Task: estimate the optB88-vdW//r²SCAN+rVV10 result for HfCl4 adsorbed on a full inhibitor layer of hexanethiol (bound by HexSH → C6H13S* + ½ H2; 6.1 per nm²), less one molecule per cell, on bare W(110) (1.48 nm² cell) (remark: not checked against measurements; the reference layer relaxed to a lower form).
Answer: E_ads of the molecule (negative = bound) -0.65 eV

Task: estimate the r2SCAN result for alpha-ThSi2-type lanthanum disilicide (r2SCAN lattice parameters and atomic positions).
Answer: average carrier speed at the Fermi level 7.24 ×10⁵ m/s

Q: What does HSE06 on r²SCAN geometries give for a Ga atom (neighbours O at 1.83, 1.88, 2.03 and 2.14 Å; nearest metal In at 3.02 Å; 1.83 Å from the defect) at an O vacancy (charge +1; the missing O was bonded to 2 In and 1 Ga; nearest metals Ga at 1.8 Å, In at 2.0 Å, In at 2.9 Å, In at 3.3 Å and Zn at 3.3 Å) in amorphous phase of In-Ga-Zn-O with 3:1:1 cation stoichiometry (remark: a learned potential made the glass; this form is never the stable one in HSE06)?
A: The s-channel spin population in the atom's projector augmented-wave sphere is 0.054 electrons, the p-projected spin density integrated over the atomic PAW sphere is 0.054 electrons and the spin-up minus spin-down d occupation in the atom's PAW sphere is 0.007 electrons.

Q: What does r2SCAN give for slip on (01-10) with slip vector [0001] in TiSi2 (titanium disilicide) (P6222) (interlayer distance across the slip plane: 0.66 Å) (remark: not checked against measurements)?
A: The unstable stacking-fault energy, relaxed only along the normal is 2570 mJ/m², the u_max/u_slip on the γ-line, with relaxation only perpendicular to the slip plane is 0.28 and the ideal shear strength (atoms relaxed only normal to the slip plane) is 28.39 GPa.

Task: estimate the r²SCAN-D4//ωB97X-D3(BJ) result for the gas-phase dissociative electron attachment e⁻ + InH2(SMe) → InH(SMe)⁻ + H (remark: not checked against measurements).
Answer: thermodynamic threshold (T = 0 K) 1.02 eV

Q: What does PBEsol ΔSCF on r²SCAN+rVV10 geometries give for a Cl atom (in Cl5Si2; bonded to Si, and to Zn of the surface) of reacted Si2Cl6 (split into Cl5Si2 (on O and Zn) and Cl (on Ga)) on InGaZnO4 (amorphous, bare surface) (adsorbed at an areal density of 0.86/nm²) (remark: not checked against measurements; one small patch, and a learned potential made the glass; other products may be lower)?
A: The chemical shift ΔEb of the chlorine 2p3/2 binding energy relative to chlorine bonded to silicon in Si2Cl6 vapour is -0.22 eV.

Q: What does r²SCAN+rVV10 give for the etch reaction 1/2 Ga2O3(s) + 3 Hacnac(g) → Ga(acnac)3(g) + 1.5 H2O(g) (acnac = 4-iminopent-2-en-2-olate) of bulk solid Ga2O3 (C2/m)?
A: The energy change of the overall reaction per etched atom is 0.40 eV.

Q: What does RPBE on rescaled r²SCAN geometries give for a free-standing 3.1 nm thick (111) film of Cu (Fm-3m) (15 atomic layers, with 9 N atoms/nm² adsorbed in an ordered layer on the top face) (remark: this method missed its lab check on elements' work functions)?
A: The electron work function W, mean of the top and bottom sides is 5.47 eV.

Q: What does r²SCAN+rVV10 give for iPrOH adsorbed on bare InP(110) (molecular adsorbate, areal density 0.68 nm⁻²)?
A: The shortest adsorbate–surface O–In distance is 2.31 angstrom, the maximum adsorption-induced C–O bond length change is 0.027 angstrom and the maximum adsorption-induced O–H bond length change is 0.020 angstrom.

Task: estimate the transition-state theory on PBE0-D3(BJ) on r²SCAN+rVV10 geometries result for one NH3 molecule in phosphosilicate glass with one P to eight Si (modelled as Si32P4O74) (remark: not checked against measurements; the glass is a bond-switching model; uncertain by an order of magnitude or more; a real film may be far more permeable; in some cells a lower path may be missing).
Answer: base-10 logarithm of the dilute-gas permeability P in mol/(m s Pa) at 200 °C, median across 5 cells -18.5, base-10 logarithm of the dilute-gas permeability P in mol/(m s Pa) at 400 °C, median across 5 cells -17.8 and base-10 logarithm of the dilute-gas permeability P in mol/(m s Pa) at 900 °C, median across 5 cells -16.9

Q: What does PBEsol (partly with r²SCAN force constants) + T-matrix give for a Ge-for-B substitution in cubic boron arsenide (F-43m) (charge state +1) (remark: not checked against measurements; from a small supercell, whose images affect the defect strongly)?
A: The phonon frequency at the scattering resonance is 3.5 THz.

Q: What does r2SCAN give for the recoil ejection of Mo from the surface of bare (110) face of Mo (kick along the outward normal to the Mo atom, which has 10 Mo-Mo bonds to the surface and is outermost, 0.84 nm² cell at 0 K)?
A: The mean length of its Mo-Mo bonds to the surface (before the kick) is 2.85 Å, the net Bader charge of the kicked molybdenum atom prior to recoil is -0.06 e and the average net atomic charge (Bader) per Mo atom bonded to it before the recoil is applied is -0.01 e.